Calculated properties

HSE06 on r2SCAN geometries gives an O atom (bonded to 1 In, 1 Ga and 1 Zn at 1.81 to 2.09 Å) in a-In–Ga–Zn–O with cation ratio In:Ga:Zn = 1:3:2 (defect-free, quenched sample 7) (remark: such values missed their lab check; a learned potential made the glass) a C_Q (e²qQ/h) of ¹⁷O of 5.33 MHz.

LC-ωPBE-D3(BJ)/SMD//B3LYP-D4 gives the aqueous oxidation of the Si-Si bond of Si(OH)F-Si on an edge of a ten-atom cage cut from silicon and capped with H, as on a (100) face (a cluster model of silicon) by H2O2 (3 further explicit waters, etchant at 1 mol/L, multistep oxidation) (remark: this method missed its lab check) a Gibbs energy change ΔG for forming the prereaction complex from the separated reactants at 25 °C of 23.7 kJ mol⁻¹, a G_rel of the intermediate (adduct, 25 °C, separated reactants as reference) of 48.1 kJ mol⁻¹, a ΔG‡ of TS2 for Si–O formation with Si–Si cleavage, O–O cleavage and H transfer at 25 °C, measured from the separated reactants of 87.8 kJ mol⁻¹ and a relative free energy of the product complex (PC) at 25 °C, with the sum of the isolated reactants set to zero of -497.5 kJ mol⁻¹.

ωB97X-D3(BJ) predicts that gaseous Hf(GeH3)Cl3⁺ (doublet, cation of: trichloro(germyl)hafnium) has a hafnium–germanium distance of 2.948 Å, a Hf–Cl distance (center to ligand) of 2.281 Å, a θ(Cl–Hf–Cl) of 118 deg, a smallest angle subtended at hafnium by its chlorine and germanium neighbours of 97 deg and a maximum Cl-Hf-Ge angle of 98 deg.

HISS predicts that interstitial O atom in the vicinity of the a-HfO₂/a-In₃GaZn₂O₈ interface (5.9 Å into the amorphous HfO2 from interface 1, bonded to 2 Hf + 1 O at charge +2, bonded to 3 Hf at charge -2) (remark: one site in one model; a metastable level in HSE06; the glass itself may hold the carrier; the same calculation in HSE06 missed its lab check) has an E(0/-1) − EV, with EV of amorphous In₃GaZn₂O₈ of 2.31 eV.

ωB97X-D3(BJ) predicts that gaseous HNsBu2 (name: di-sec-butylamine) has a shortest C–H bond distance of 1.100 Å, a maximum C–H bond length of 1.112 Å, a r_min(C–C bond) of 1.526 Å, a maximum carbon-carbon bond distance of 1.533 Å, a length of the C–N bond of 1.466 Å and a length of the N–H bond of 1.013 Å.

HSE gives the F_O defect in amorphous In₂O₃ (at an O site originally bonded to In at 2.07 Å, In at 2.08 Å, In at 2.14 Å, Fermi level at the conduction band minimum, against ½F2 and ½O2) (remark: a learned potential made the glass; not checked against measurements; one site in one model) a formation energy in charge state +1 of -1.96 eV.

r2SCAN+rVV10//rev-vdW-DF2 predicts that TiF₄ on Si-terminated C54 TiSi₂(111) with a preadsorbed titanium density of 17.6 × 10¹⁴ atoms/cm² (1.36 nm² cell) (remark: the same calculation in rev-vdW-DF2 missed its lab check on clean surfaces; the program warned about an electronic state) has a binding energy to the surface (negative if bound) of -4.99 eV.

HSE predicts that V_O in a-In-Zn-O (In:Zn = 1:3) (153-atom sample no. 2, Fermi level at the conduction band minimum, against ½O2) (remark: a learned potential made the glass; not checked against measurements) has an E_f + Em (lowest formation energy, long-range migration barrier), q = +2 of 3.12 eV.

RPBE//rev-vdW-DF2 gives the cyclo[CCHCHCHCHCH](a) → CHCHCHCHCCH(a) step on a TiN(100) slab with mixed N–Ti termination a forward barrier Ea,fwd, referenced to the adsorbed reactant of 3.51 eV.

ωB97M-V//ωB97X-D3(BJ) predicts that the gas-phase dissociative electron attachment e⁻ + InMe(OAc) → InMe + OAc⁻ (remark: not checked against measurements) has a thermodynamic threshold (T = 0 K) of -0.27 eV.

r2SCAN+rVV10 gives a 4-layer MoSe₂ homostructure with AbA CaC AcA CbC interlayer registry (sites lettered from the bottom, anions in capitals) (remark: not checked against measurements) an absolute Γ-point VBM position (referenced to the vacuum above) of -5.286 eV, a contribution of layer 1 from the bottom to the valence band maximum of 12 %, a contribution of layer 2 from the bottom to the valence band maximum of 38 %, a contribution of layer 3 from the bottom to the valence band maximum of 38 %, a contribution of layer 4 from the bottom to the valence band maximum of 12 % and an E_CBM at wave vector 0.56 × ΓK w.r.t. the vacuum above the top surface of -4.164 eV.

ωB97M-V//ωB97X-D3(BJ) gives the gas-phase dissociation MgEtCl⁺ → MgCl + C2H5⁺ (remark: not checked against measurements) a dissociation energy (T = 0 K) of 1.94 eV.